With HSE06, we obtain for N incorporated on the O sublattice neighboring an Al vacancy in θ-aluminum(III) oxide (charge -2, spin 1, on the Al site with 4 O at a mean 1.77 Å and the O site with 3 Al at a mean 1.83 Å, about Cs symmetry, nucleus: Al with 6 O at 1.84 to 1.96 Å, part of the defect, 3.53 Å from the atom with the most spin) (remark: the isotropic part lacks core polarization) a ²⁷Al principal hyperfine constant A_ii (smallest in magnitude) of -0.61 MHz, an intermediate-magnitude principal component of A(²⁷Al) of -0.62 MHz and a largest-magnitude principal value of the ²⁷Al hyperfine tensor of 0.73 MHz. With HSE06, we obtain for C on N's site next to Hf on Al's site in wurtzite AlN (space group P63mc) (charge +1, spin 1/2, about C3v symmetry, nucleus: Al with 4 N at 1.88 to 1.95 Å, 7.05 Å from the atom with the most spin) (remark: the isotropic part lacks core polarization) a ²⁷Al principal hyperfine constant A_ii (smallest in magnitude) of 0.06 MHz, an intermediate-magnitude principal component of A(²⁷Al) of 0.06 MHz and a largest-magnitude principal value of the ²⁷Al hyperfine tensor of 0.96 MHz.